PBEsol+D3(BJ) run on ordered ZnS0.1Se0.8Te0.1 (space group Cm, no. 8) (remark: doubtful) finished: harmonic mean of the directional hole effective masses = 0.265 mₑ
DFT (r2SCAN) run on GeHfP4Sn2 (space group Cm, no. 8) finished: calculated band gap E_g = 0.65 eV
DFT-PBEsol run on LiAgFeTe2 (space group C2/m), at 6 GPa (remark: not the ground state) finished: density of states within about 0.2 eV of the Fermi energy = 0.892 states/eV per atom, spin polarization near the Fermi level = -63.83 %, largest on-site spin moment = 2.687 μB
DFT-PBEsol run on ordered CuCl0.75Br0.25 (space group P3m1, no. 156), uniaxially strained by +2.4% along [1-100] finished: calculated band gap E_g = 0.51 eV
PET-OMat-S (machine-learned potential) run on Mo3WS8, sheet finished: E_f = -0.69 eV atom⁻¹
DFT (LDA) run on AlAs2In2Sb (space group I-4m2, no. 119) finished: modulus of rigidity (Hill average) = 28.00 GPa, E_VRH = 72.14 GPa, C11 = 102.0 GPa, C12 = 28.38 GPa, C13 = 43.54 GPa, C33 = 76.82 GPa
PET-OMat-S (machine-learned potential) run on Ni2Cu5 (space group C2/m), -3% biaxial strain in the (001) plane finished: atomic volume = 11.1 A^3/atom
DFT-PBE run on tin rhenium sulfide (SnReS4), 2D form finished: E_f = -0.19 eV atom⁻¹